Simulation summary

Formula; System; Method; Remark; Shift in the carbon 1s core-electron binding energy from its mean inside the pristine 4H-SiC [eV]
4H-SiC(1-100)/SiO2 interface structure; "C atom (bonded to 4 Si at 1.80 to 1.91 Å; 1.8 Å from the defect's centre; 0.3 Å into the 4H-SiC from the interface) at a Si dangling bond (backed by three C) (charge +1; 0.6 Å into the 4H-SiC from the interface) in a stack"; r²SCAN ΔSCF on HSE06 geometries; "atoms' shifts narrowly missed their lab check; one small model of the interface"; 1.19